- a-SiO2 with an OH site density of 4.1 sites/nm², H2 adsorbed on a full inhibitor layer of hexamethyldisilazane (bound by SiMe3(NHSiMe3) + H* → SiC3H9* + SiC3H11N; 2.8 per nm²), supercell area of 1.45 nm²: transition-state theory on ωB97M-V//r2SCAN+rVV10 (remark: r2SCAN+rVV10 missed its lab check on layers' densities and losses; one patch of a glass that a learned potential made; the slab has a lower form) log10 of the rate coefficient for molecular desorption in s⁻¹ at 150 °C 11.8, log10 of the rate coefficient for molecular desorption in s⁻¹ at 250 °C 11.7, log10 of the rate coefficient for molecular desorption in s⁻¹ at 350 °C 11.6, log10 of the rate coefficient for molecular desorption in s⁻¹ at 450 °C 11.5
- amorphous Si3N4 with 4.3 NH2 and 4.3 NH per nm², (cyclopentadienyl)tris(dimethylamido)hafnium adsorbed on a full inhibitor layer of trichloro(propyl)silane (bound by Si(nPr)Cl3 + H* → SiC3H7Cl2* + HCl; 2.6 per nm²), less one molecule per cell,, 1.16 nm² cell: transition-state theory on HSE06-D3(BJ)//r2SCAN+rVV10 (remark: not checked against measurements; one patch of a glass that a learned potential made; the slab has a lower form; with estimated vibrations) log10 of the rate coefficient for molecular desorption in s⁻¹ at 150 °C 11.0, log10 of the rate coefficient for molecular desorption in s⁻¹ at 250 °C 12.6